Relaxed structures from a DFT study of Cu at the Σ5 (310)[001] symmetric tilt grain boundary in bcc Ta

They can include metastable forms and reference structures, such as a clean host or a free molecule. Learned potentials proposed many of the starting structures, and made any amorphous part.

A periodic cell (CuTa152), relaxed in r2SCAN with the first 24 atoms held:
153
Lattice="9.9145 0 0 -3.3048 10.4508 0 0 0 27.0863" pbc="T T T"
Ta 5.351 3.346 0.003
Ta 3.698 8.571 0.003
Ta 8.88 0.221 0.756
Ta 2.652 3.876 0.762
Ta 7.227 5.446 0.756
Ta 1 9.101 0.762
Ta 0.131 5.196 1.032
Ta -1.521 10.422 1.032
Ta 4.112 1.633 1.996
Ta 0.39 2.349 1.955
Ta 2.46 6.859 1.996
Ta -1.262 7.575 1.955
Ta 3.286 4.246 25.09
Ta -0.436 4.962 25.131
Ta 1.633 9.471 25.09
Ta -2.088 10.188 25.131
Ta 0.958 2.584 26.054
Ta -0.695 7.809 26.054
Ta 3.478 1.263 26.324
Ta 8.053 2.833 26.33
Ta 1.826 6.488 26.324
Ta 6.401 8.059 26.33
Ta 6.177 0.733 27.083
Ta 4.524 5.959 27.083
Ta 5.463 7.63 2.047
Ta 7.118 2.407 2.05
Ta 5.121 4.54 2.744
Ta 3.472 9.765 2.742
Ta -1.289 4.448 3.168
Ta -2.945 9.671 3.163
Ta 2.089 4.326 3.304
Ta 0.446 9.55 3.299
Ta 2.052 1.285 4.113
Ta 8.631 1.281 4.094
Ta 0.4 6.504 4.128
Ta 6.986 6.508 4.091
Ta 5.436 1.305 4.278
Ta 3.781 6.53 4.274
Ta 7.01 3.422 5.136
Ta 5.346 8.643 5.121
Ta 0.358 3.342 5.237
Ta 3.757 3.344 5.21
Ta -1.27 8.555 5.225
Ta 2.106 8.561 5.221
Ta 0.393 0.248 6.204
Ta 3.673 0.213 6.248
Ta 7.011 0.255 6.23
Ta -1.254 5.468 6.244
Ta 5.364 5.481 6.215
Ta 2.012 5.439 6.269
Ta 5.374 2.373 7.247
Ta 2.014 2.333 7.256
Ta 8.64 2.323 7.314
Ta 0.394 7.523 7.326
Ta 3.705 7.582 7.265
Ta 7.019 7.561 7.275
Ta 3.62 4.465 8.31
Ta 7.003 4.455 8.305
Ta 1.965 9.668 8.314
Ta 5.393 9.699 8.267
Ta 0.378 4.375 8.43
Ta -1.244 9.592 8.36
Ta 3.571 1.294 9.183
Ta 1.975 6.479 9.34
Ta 5.32 6.563 9.314
Ta 6.943 1.241 9.414
Ta 0.452 1.32 9.38
Ta -1.237 6.458 9.447
Ta 5.225 3.456 10.246
Ta 3.686 8.694 10.191
Ta 7.094 8.543 10.31
Ta 8.625 3.32 10.382
Ta 0.537 8.462 10.735
Ta 2.286 3.253 10.889
Ta 6.744 5.552 11.385
Ta 1.89 0.182 11.504
Ta 8.9 0.154 11.496
Ta 4.695 0.891 11.501
Ta 3.474 6.036 11.524
Ta 0.33 5.32 11.558
Ta 7.126 1.954 12.305
Ta 5.636 8.015 12.549
Ta 3.042 9.22 12.675
Ta -1.475 7.455 12.793
Ta 0.143 2.408 12.914
Ta 5.001 3.772 12.917
Cu 8.07 4.218 12.922
Ta 1.31 7.059 13.514
Ta 0.338 9.613 13.521
Ta 2.877 1.846 13.599
Ta 2.221 4.47 13.625
Ta 5.505 1.122 14.302
Ta 4.036 6.6 14.264
Ta -2.301 10.207 14.31
Ta 4.78 10.407 14.504
Ta -0.367 5.066 14.661
Ta 6.523 5.443 14.652
Ta 7.77 2.903 15.37
Ta 2.476 8.803 15.505
Ta 4.344 3.482 15.605
Ta -0.49 8.021 15.615
Ta 6.249 8.132 15.557
Ta 1.224 2.801 15.675
Ta 3.168 0.618 16.287
Ta 1.586 5.959 16.392
Ta 9.502 0.797 16.665
Ta 6.201 0.915 16.841
Ta 7.925 6.024 16.811
Ta 4.532 6.131 16.853
Ta -0.362 3.917 17.663
Ta 6.242 3.943 17.691
Ta -2.022 9.192 17.67
Ta 4.563 9.177 17.674
Ta 2.877 3.898 17.824
Ta 1.204 9.136 17.838
Ta 1.253 1.795 18.677
Ta -0.365 7.036 18.736
Ta 4.52 1.871 18.772
Ta 7.893 1.866 18.782
Ta 2.873 7.114 18.803
Ta 6.237 7.127 18.819
Ta 1.263 4.949 19.794
Ta 4.595 4.996 19.827
Ta 7.873 4.97 19.805
Ta -0.409 10.187 19.791
Ta 2.945 10.232 19.817
Ta 6.211 10.2 19.788
Ta 2.886 2.848 20.828
Ta -0.392 2.883 20.842
Ta 1.223 8.08 20.835
Ta 6.226 2.89 20.859
Ta -2.048 8.117 20.869
Ta 4.577 8.123 20.864
Ta 1.223 0.749 21.847
Ta 4.617 0.749 21.864
Ta -0.422 5.965 21.859
Ta 2.963 5.964 21.863
Ta 7.86 0.825 21.956
Ta 6.206 6.048 21.96
Ta 4.635 3.931 22.815
Ta 2.979 9.16 22.813
Ta 1.249 3.907 22.965
Ta 7.831 3.907 22.989
Ta -0.404 9.142 22.97
Ta 6.175 9.134 22.994
Ta 2.937 1.716 23.781
Ta 1.286 6.942 23.784
Ta -0.447 1.845 23.915
Ta -2.101 7.071 23.918
Ta 5.959 1.933 24.343
Ta 4.306 7.158 24.345
Ta 6.304 5.027 25.041
Ta 4.649 10.253 25.039

A periodic cell (CuTa151), relaxed in r2SCAN with the first 24 atoms held:
152
Lattice="9.9145 0 0 -3.3048 10.4508 0 0 0 27.0863" pbc="T T T"
Ta 5.351 3.346 0.003
Ta 3.698 8.571 0.003
Ta 8.88 0.221 0.756
Ta 2.652 3.876 0.762
Ta 7.227 5.446 0.756
Ta 1 9.101 0.762
Ta 0.131 5.196 1.032
Ta -1.521 10.422 1.032
Ta 4.112 1.633 1.996
Ta 0.39 2.349 1.955
Ta 2.46 6.859 1.996
Ta -1.262 7.575 1.955
Ta 3.286 4.246 25.09
Ta -0.436 4.962 25.131
Ta 1.633 9.471 25.09
Ta -2.088 10.188 25.131
Ta 0.958 2.584 26.054
Ta -0.695 7.809 26.054
Ta 3.478 1.263 26.324
Ta 8.053 2.833 26.33
Ta 1.826 6.488 26.324
Ta 6.401 8.059 26.33
Ta 6.177 0.733 27.083
Ta 4.524 5.959 27.083
Ta 7.124 2.421 2.05
Ta 5.469 7.641 2.055
Ta 5.117 4.554 2.751
Ta 3.467 9.779 2.753
Ta -1.286 4.468 3.184
Ta -2.937 9.691 3.182
Ta 2.095 4.336 3.319
Ta 0.446 9.56 3.313
Ta 2.057 1.31 4.149
Ta 8.635 1.309 4.108
Ta 0.405 6.53 4.141
Ta 6.985 6.528 4.113
Ta 5.433 1.334 4.291
Ta 3.782 6.551 4.297
Ta 5.357 8.672 5.143
Ta 6.998 3.452 5.156
Ta 0.374 3.367 5.265
Ta 3.757 3.37 5.257
Ta -1.273 8.592 5.255
Ta 2.108 8.597 5.252
Ta 0.406 0.291 6.249
Ta 7.012 0.302 6.242
Ta 3.667 0.247 6.287
Ta -1.259 5.502 6.261
Ta 2.025 5.466 6.298
Ta 5.368 5.515 6.255
Ta 5.346 2.406 7.317
Ta 8.65 2.389 7.327
Ta 0.387 7.58 7.333
Ta 3.729 7.631 7.279
Ta 7.016 7.591 7.319
Ta 2.043 2.363 7.374
Ta 5.373 9.76 8.287
Ta 0.389 4.437 8.432
Ta 3.673 4.504 8.384
Ta 6.986 4.505 8.357
Ta -1.225 9.674 8.417
Ta 1.986 9.752 8.35
Ta 1.998 6.539 9.309
Ta 3.614 1.349 9.417
Ta 7.005 1.41 9.391
Ta 5.356 6.577 9.425
Ta 0.395 1.345 9.479
Ta -1.233 6.538 9.457
Ta 3.697 8.78 10.227
Ta 7.049 8.627 10.329
Ta 8.673 3.422 10.431
Ta 5.244 3.521 10.402
Ta 2.123 3.391 10.673
Ta 0.619 8.466 10.8
Ta 5.25 0.637 11.419
Ta 1.89 0.139 11.516
Ta 0.294 5.406 11.538
Ta 8.539 0.362 11.639
Ta 6.883 5.541 11.619
Ta 3.426 6.13 11.57
Ta 5.701 8.081 12.517
Ta 7.234 2.864 12.602
Ta 0.226 2.411 12.801
Ta -1.457 7.571 12.816
Ta 3.095 8.988 12.796
Cu 4.691 4.019 12.886
Ta 3.025 1.893 13.329
Ta 0.425 9.686 13.509
Ta 2.168 4.458 13.584
Ta 1.258 7.025 13.565
Ta 5.718 1.205 14.152
Ta 4.058 6.602 14.238
Ta -0.601 4.936 14.317
Ta -2.243 10.217 14.285
Ta 6.46 5.127 14.499
Ta 4.847 10.354 14.573
Ta 1.216 2.744 15.542
Ta 7.913 2.818 15.509
Ta 4.357 3.332 15.548
Ta 6.277 8.022 15.511
Ta 2.479 8.785 15.54
Ta -0.486 8.04 15.609
Ta 3.193 0.65 16.201
Ta 1.45 5.919 16.341
Ta 9.568 0.751 16.691
Ta 7.915 5.968 16.676
Ta 6.172 0.884 16.774
Ta 4.515 6.029 16.776
Ta -0.356 3.908 17.62
Ta -2.02 9.144 17.641
Ta 4.558 9.134 17.642
Ta 2.843 3.875 17.724
Ta 6.241 3.925 17.659
Ta 1.176 9.13 17.827
Ta 1.271 1.781 18.655
Ta 4.515 1.863 18.726
Ta -0.398 6.99 18.663
Ta 2.868 7.08 18.733
Ta 6.228 7.068 18.744
Ta 7.894 1.858 18.756
Ta 1.258 4.933 19.737
Ta 7.865 4.948 19.771
Ta 4.578 4.969 19.777
Ta -0.414 10.167 19.779
Ta 2.938 10.21 19.791
Ta 6.21 10.17 19.763
Ta 2.878 2.831 20.801
Ta -0.394 2.867 20.828
Ta 6.219 2.878 20.83
Ta -2.058 8.085 20.833
Ta 1.224 8.058 20.801
Ta 4.569 8.096 20.82
Ta 1.222 0.731 21.832
Ta 4.61 0.736 21.838
Ta -0.425 5.955 21.828
Ta 2.958 5.956 21.83
Ta 7.857 0.812 21.931
Ta 6.199 6.034 21.93
Ta 4.628 3.921 22.797
Ta 2.976 9.146 22.794
Ta 1.249 3.902 22.943
Ta 7.826 3.901 22.973
Ta -0.404 9.126 22.953
Ta 6.17 9.121 22.972
Ta 2.937 1.709 23.77
Ta 1.285 6.934 23.769
Ta -0.448 1.84 23.902
Ta -2.102 7.063 23.904
Ta 5.954 1.929 24.336
Ta 4.299 7.156 24.338
Ta 6.3 5.023 25.031
Ta 4.648 10.249 25.03

A periodic cell (CuTa151), relaxed in r2SCAN with the first 24 atoms held:
152
Lattice="9.9145 0 0 -3.3048 10.4508 0 0 0 27.0863" pbc="T T T"
Ta 5.351 3.346 0.003
Ta 3.698 8.571 0.003
Ta 8.88 0.221 0.756
Ta 2.652 3.876 0.762
Ta 7.227 5.446 0.756
Ta 1 9.101 0.762
Ta 0.131 5.196 1.032
Ta -1.521 10.422 1.032
Ta 4.112 1.633 1.996
Ta 0.39 2.349 1.955
Ta 2.46 6.859 1.996
Ta -1.262 7.575 1.955
Ta 3.286 4.246 25.09
Ta -0.436 4.962 25.131
Ta 1.633 9.471 25.09
Ta -2.088 10.188 25.131
Ta 0.958 2.584 26.054
Ta -0.695 7.809 26.054
Ta 3.478 1.263 26.324
Ta 8.053 2.833 26.33
Ta 1.826 6.488 26.324
Ta 6.401 8.059 26.33
Ta 6.177 0.733 27.083
Ta 4.524 5.959 27.083
Ta 7.127 2.417 2.049
Ta 5.473 7.638 2.053
Ta 5.119 4.55 2.747
Ta 3.474 9.77 2.753
Ta -1.283 4.463 3.178
Ta -2.932 9.687 3.185
Ta 2.105 4.327 3.317
Ta 0.451 9.556 3.308
Ta 8.647 1.305 4.107
Ta 0.421 6.531 4.13
Ta 6.985 6.52 4.11
Ta 2.07 1.305 4.151
Ta 5.446 1.323 4.284
Ta 3.798 6.544 4.294
Ta 7.015 3.448 5.155
Ta 2.131 8.596 5.242
Ta 5.364 8.667 5.152
Ta 0.402 3.36 5.257
Ta 3.771 3.364 5.273
Ta -1.266 8.595 5.252
Ta -1.232 5.506 6.229
Ta 3.688 0.247 6.293
Ta 0.43 0.279 6.261
Ta 7.033 0.292 6.253
Ta 2.044 5.464 6.298
Ta 5.372 5.494 6.279
Ta 5.383 2.374 7.282
Ta 8.68 2.368 7.311
Ta 0.385 7.596 7.29
Ta 3.754 7.613 7.291
Ta 7.021 7.578 7.32
Ta 2.099 2.359 7.387
Ta 7.04 4.51 8.281
Ta 5.407 9.718 8.307
Ta 0.4 4.417 8.396
Ta 3.73 4.464 8.429
Ta -1.231 9.667 8.43
Ta 1.994 9.758 8.35
Ta 1.963 6.532 9.217
Ta 7.063 1.333 9.372
Ta 3.658 1.38 9.422
Ta -1.238 6.553 9.42
Ta 0.433 1.313 9.462
Ta 5.333 6.543 9.457
Cu 5.527 3.372 10.142
Ta 3.659 8.771 10.252
Ta 8.712 3.38 10.364
Ta 7.021 8.595 10.382
Ta 2.164 3.406 10.69
Ta 0.662 8.483 10.875
Ta 1.963 0.152 11.488
Ta 5.23 0.749 11.496
Ta 0.205 5.447 11.503
Ta 7.014 5.472 11.522
Ta 8.626 0.255 11.602
Ta 3.126 6.288 11.555
Ta 4.706 4.023 12.487
Ta 5.598 7.744 12.493
Ta 7.316 2.782 12.552
Ta 0.198 2.357 12.754
Ta -1.519 7.63 12.841
Ta 3.129 9.043 12.859
Ta 2.95 1.883 13.407
Ta 2.03 4.457 13.493
Ta 1.173 7.079 13.594
Ta 0.449 9.723 13.56
Ta 5.651 1.392 14.217
Ta -0.668 4.956 14.294
Ta 3.881 6.455 14.273
Ta -2.253 10.235 14.297
Ta 8.136 0.043 14.55
Ta 6.413 5.197 14.486
Ta 4.123 3.593 15.426
Ta 6.169 8.09 15.447
Ta 7.876 2.856 15.509
Ta 1.159 2.787 15.555
Ta -0.54 8.047 15.618
Ta 2.531 8.754 15.58
Ta 3.142 0.704 16.255
Ta 1.469 5.859 16.277
Ta 9.546 0.77 16.695
Ta 7.849 5.983 16.671
Ta 6.127 0.894 16.799
Ta 4.509 6.111 16.815
Ta -0.389 3.93 17.626
Ta 6.183 3.924 17.634
Ta -2.053 9.155 17.631
Ta 4.539 9.159 17.657
Ta 2.828 3.893 17.782
Ta 1.147 9.135 17.809
Ta 1.247 1.791 18.659
Ta -0.428 7.004 18.659
Ta 2.83 7.087 18.746
Ta 4.485 1.869 18.755
Ta 7.865 1.874 18.759
Ta 6.212 7.085 18.757
Ta 1.222 4.944 19.757
Ta 4.568 4.985 19.789
Ta 7.842 4.956 19.763
Ta -0.433 10.173 19.773
Ta 2.914 10.214 19.796
Ta 6.19 10.185 19.763
Ta 2.855 2.843 20.801
Ta -0.417 2.875 20.833
Ta 6.207 2.886 20.832
Ta -2.072 8.097 20.833
Ta 1.205 8.066 20.804
Ta 4.55 8.106 20.829
Ta 1.209 0.735 21.835
Ta 4.598 0.739 21.844
Ta -0.443 5.962 21.829
Ta 2.944 5.964 21.841
Ta 7.842 0.817 21.934
Ta 6.188 6.043 21.936
Ta 4.617 3.926 22.795
Ta 2.967 9.151 22.797
Ta 1.237 3.906 22.95
Ta 7.814 3.904 22.974
Ta -0.416 9.129 22.953
Ta 6.16 9.128 22.975
Ta 2.929 1.714 23.773
Ta 1.275 6.939 23.773
Ta -0.455 1.844 23.904
Ta -2.109 7.067 23.906
Ta 5.948 1.932 24.339
Ta 4.295 7.157 24.337
Ta 6.297 5.024 25.031
Ta 4.646 10.251 25.033

A periodic cell (CuTa151), relaxed in r2SCAN with the first 24 atoms held:
152
Lattice="9.9145 0 0 -3.3048 10.4508 0 0 0 27.0863" pbc="T T T"
Ta 5.351 3.346 0.003
Ta 3.698 8.571 0.003
Ta 8.88 0.221 0.756
Ta 2.652 3.876 0.762
Ta 7.227 5.446 0.756
Ta 1 9.101 0.762
Ta 0.131 5.196 1.032
Ta -1.521 10.422 1.032
Ta 4.112 1.633 1.996
Ta 0.39 2.349 1.955
Ta 2.46 6.859 1.996
Ta -1.262 7.575 1.955
Ta 3.286 4.246 25.09
Ta -0.436 4.962 25.131
Ta 1.633 9.471 25.09
Ta -2.088 10.188 25.131
Ta 0.958 2.584 26.054
Ta -0.695 7.809 26.054
Ta 3.478 1.263 26.324
Ta 8.053 2.833 26.33
Ta 1.826 6.488 26.324
Ta 6.401 8.059 26.33
Ta 6.177 0.733 27.083
Ta 4.524 5.959 27.083
Ta 7.123 2.418 2.051
Ta 5.467 7.64 2.055
Ta 5.119 4.556 2.749
Ta 3.466 9.779 2.753
Ta -1.284 4.462 3.178
Ta -2.932 9.687 3.183
Ta 2.1 4.331 3.321
Ta 0.448 9.559 3.313
Ta 2.064 1.306 4.142
Ta 8.644 1.309 4.104
Ta 0.402 6.527 4.146
Ta 6.989 6.524 4.101
Ta 5.439 1.335 4.291
Ta 3.786 6.553 4.296
Ta 7.014 3.458 5.158
Ta 2.102 8.59 5.249
Ta 5.363 8.676 5.152
Ta 0.384 3.364 5.265
Ta 3.764 3.359 5.262
Ta -1.269 8.597 5.272
Ta 7.008 0.3 6.226
Ta 3.691 0.238 6.3
Ta 0.421 0.283 6.255
Ta -1.252 5.526 6.271
Ta 2.02 5.462 6.292
Ta 5.378 5.52 6.26
Ta 5.371 2.394 7.309
Ta 8.667 2.377 7.317
Ta 3.731 7.626 7.28
Ta 7.009 7.622 7.324
Ta 2.066 2.329 7.365
Ta 0.389 7.586 7.357
Ta 5.338 9.774 8.245
Ta 3.666 4.483 8.348
Ta 7.03 4.549 8.341
Ta 0.397 4.438 8.428
Ta -1.223 9.641 8.429
Ta 2.032 9.736 8.358
Ta 2.019 6.495 9.293
Ta 0.43 1.296 9.448
Ta 3.655 1.267 9.412
Ta 7.047 1.369 9.388
Ta 5.357 6.554 9.395
Ta -1.271 6.701 9.557
Cu 6.794 8.713 10.149
Ta 5.295 3.488 10.279
Ta 3.729 8.739 10.279
Ta 8.727 3.401 10.351
Ta 2.189 3.298 10.696
Ta 0.843 8.406 10.88
Ta -1.423 10.325 11.436
Ta 5.3 0.669 11.505
Ta 0.325 5.368 11.495
Ta 3.45 6.05 11.522
Ta 8.584 0.302 11.595
Ta 6.853 5.498 11.6
Ta 5.855 8.051 12.487
Ta 7.437 2.846 12.614
Ta 0.254 2.283 12.741
Ta -1.389 7.534 12.729
Ta 4.829 3.756 12.859
Ta 3.259 8.914 12.897
Ta 2.958 1.718 13.397
Ta 2.137 4.348 13.55
Ta 1.315 6.964 13.568
Ta 0.5 9.582 13.552
Ta 5.676 1.142 14.197
Ta 4.038 6.368 14.196
Ta -0.575 4.898 14.302
Ta -2.229 10.128 14.251
Ta 8.237 0.174 14.498
Ta 6.6 5.437 14.484
Ta 1.159 2.685 15.528
Ta 7.779 2.881 15.505
Ta 4.317 3.373 15.531
Ta 6.097 8.109 15.458
Ta -0.532 7.928 15.553
Ta 2.641 8.627 15.581
Ta 3.133 0.62 16.247
Ta 1.45 5.851 16.326
Ta 9.557 0.742 16.718
Ta 7.898 5.957 16.735
Ta 6.153 0.877 16.787
Ta 4.512 6.089 16.792
Ta -0.361 3.873 17.617
Ta -2.026 9.108 17.609
Ta 2.849 3.866 17.73
Ta 6.209 3.936 17.682
Ta 4.557 9.162 17.683
Ta 1.174 9.104 17.764
Ta 1.271 1.768 18.657
Ta 4.509 1.857 18.728
Ta -0.392 6.992 18.667
Ta 2.858 7.082 18.727
Ta 7.87 1.862 18.77
Ta 6.212 7.086 18.772
Ta 1.248 4.925 19.736
Ta -0.41 10.153 19.749
Ta 7.861 4.948 19.77
Ta 4.57 4.973 19.788
Ta 2.919 10.202 19.795
Ta 6.208 10.173 19.762
Ta 2.87 2.822 20.791
Ta -0.399 2.862 20.83
Ta 6.215 2.874 20.843
Ta 1.217 8.05 20.794
Ta -2.055 8.088 20.836
Ta 4.562 8.098 20.839
Ta 1.222 0.725 21.83
Ta 4.604 0.729 21.836
Ta -0.428 5.951 21.831
Ta 2.951 5.953 21.834
Ta 7.854 0.805 21.939
Ta 6.2 6.031 21.94
Ta 4.62 3.92 22.796
Ta 2.969 9.145 22.796
Ta 1.247 3.899 22.941
Ta -0.407 9.124 22.946
Ta 7.825 3.898 22.978
Ta 6.172 9.122 22.979
Ta 2.935 1.71 23.769
Ta 1.283 6.934 23.77
Ta -0.449 1.839 23.903
Ta -2.103 7.064 23.907
Ta 5.953 1.928 24.333
Ta 4.301 7.154 24.334
Ta 6.3 5.023 25.031
Ta 4.648 10.25 25.032

A periodic cell (CuTa152), relaxed in r2SCAN with the first 24 atoms held:
153
Lattice="9.9145 0 0 -3.3048 10.4508 0 0 0 27.0863" pbc="T T T"
Ta 5.351 3.346 0.003
Ta 3.698 8.571 0.003
Ta 8.88 0.221 0.756
Ta 2.652 3.876 0.762
Ta 7.227 5.446 0.756
Ta 1 9.101 0.762
Ta 0.131 5.196 1.032
Ta -1.521 10.422 1.032
Ta 4.112 1.633 1.996
Ta 0.39 2.349 1.955
Ta 2.46 6.859 1.996
Ta -1.262 7.575 1.955
Ta 3.286 4.246 25.09
Ta -0.436 4.962 25.131
Ta 1.633 9.471 25.09
Ta -2.088 10.188 25.131
Ta 0.958 2.584 26.054
Ta -0.695 7.809 26.054
Ta 3.478 1.263 26.324
Ta 8.053 2.833 26.33
Ta 1.826 6.488 26.324
Ta 6.401 8.059 26.33
Ta 6.177 0.733 27.083
Ta 4.524 5.959 27.083
Ta 5.466 7.618 2.047
Ta 7.112 2.383 2.06
Ta 5.127 4.518 2.744
Ta 3.469 9.741 2.741
Ta -1.287 4.415 3.158
Ta -2.943 9.648 3.165
Ta 2.099 4.302 3.302
Ta 0.448 9.523 3.305
Ta 2.063 1.247 4.118
Ta 8.638 1.237 4.1
Ta 0.401 6.47 4.134
Ta 6.988 6.467 4.082
Ta 5.431 1.244 4.287
Ta 3.781 6.494 4.273
Ta 7.014 3.353 5.115
Ta 5.352 8.598 5.124
Ta 0.371 3.293 5.224
Ta 3.764 3.287 5.213
Ta -1.268 8.509 5.235
Ta 2.099 8.517 5.24
Ta 0.397 0.18 6.22
Ta -1.253 5.415 6.229
Ta 5.367 5.41 6.215
Ta 3.689 0.147 6.283
Ta 7.012 0.169 6.262
Ta 2.018 5.381 6.256
Ta 8.657 2.226 7.294
Ta 2.044 2.267 7.252
Ta 5.397 2.28 7.267
Ta 0.393 7.477 7.339
Ta 3.697 7.508 7.252
Ta 7.038 7.494 7.269
Ta 7.059 4.309 8.243
Ta 3.641 4.357 8.34
Ta 5.381 9.546 8.309
Ta 0.406 4.343 8.37
Ta -1.241 9.505 8.378
Ta 2.034 9.541 8.425
Ta 3.629 1.215 9.173
Ta 5.39 6.378 9.221
Ta 0.476 1.174 9.318
Ta 1.953 6.475 9.315
Ta 6.922 1.083 9.477
Ta -1.266 6.372 9.477
Ta 8.734 3.136 10.279
Ta 5.413 3.483 10.281
Ta 3.911 8.363 10.381
Ta 7.055 8.434 10.396
Ta 0.444 8.53 10.683
Ta 2.277 3.129 10.858
Ta 3.361 5.713 11.39
Ta 1.833 0.139 11.543
Ta 8.872 0.157 11.455
Ta 0.371 5.283 11.486
Ta 4.569 1.036 11.594
Cu 5.81 6.34 11.812
Ta 7.673 4.748 12.201
Ta 7.099 2.051 12.328
Ta 3.053 9.565 12.597
Ta -1.442 7.53 12.743
Ta -0.015 2.588 12.909
Ta 4.9 3.76 12.95
Ta 5.731 8.52 13.07
Ta 1.374 7.166 13.344
Ta 2.759 1.9 13.645
Ta 2.114 4.499 13.626
Ta 0.334 9.67 13.581
Ta 3.964 6.515 14.056
Ta 5.394 1.188 14.38
Ta -2.29 10.306 14.436
Ta -0.504 5.184 14.45
Ta 8.12 0.387 14.561
Ta 6.486 5.715 14.581
Ta 7.563 3.133 15.129
Ta 2.807 8.706 15.456
Ta 1.04 2.909 15.634
Ta 4.269 3.594 15.607
Ta -0.467 8.051 15.573
Ta 6.162 8.275 15.732
Ta 1.508 6.038 16.293
Ta 3.01 0.827 16.433
Ta 9.502 0.907 16.792
Ta 7.915 6.135 16.793
Ta 4.475 6.27 16.771
Ta 6.238 1.069 16.87
Ta -0.417 4.038 17.651
Ta 6.201 4.072 17.662
Ta -1.996 9.261 17.708
Ta 1.24 9.275 17.656
Ta 2.804 4.025 17.796
Ta 4.546 9.319 17.755
Ta 1.248 1.904 18.712
Ta 4.491 1.992 18.748
Ta -0.344 7.149 18.691
Ta 2.85 7.23 18.741
Ta 7.851 1.984 18.84
Ta 6.218 7.221 18.808
Ta -0.384 10.265 19.743
Ta 1.237 5.05 19.779
Ta 4.566 5.088 19.811
Ta 7.849 5.057 19.779
Ta 2.904 10.31 19.8
Ta 6.209 10.29 19.825
Ta 2.864 2.93 20.818
Ta 1.219 8.146 20.811
Ta -0.407 2.966 20.862
Ta 6.199 2.969 20.856
Ta -2.042 8.188 20.856
Ta 4.56 8.192 20.865
Ta 1.22 0.807 21.849
Ta 4.605 0.806 21.847
Ta -0.431 6.029 21.842
Ta 2.953 6.032 21.845
Ta 6.197 6.108 21.948
Ta 7.837 0.882 21.972
Ta 4.627 3.985 22.806
Ta 2.97 9.204 22.81
Ta 1.244 3.959 22.965
Ta 7.822 3.953 22.986
Ta -0.403 9.185 22.959
Ta 6.175 9.179 22.996
Ta 2.931 1.743 23.779
Ta 1.282 6.966 23.78
Ta -0.457 1.877 23.916
Ta -2.099 7.104 23.906
Ta 5.953 1.958 24.34
Ta 4.304 7.181 24.334
Ta 6.307 5.049 25.041
Ta 4.65 10.27 25.041
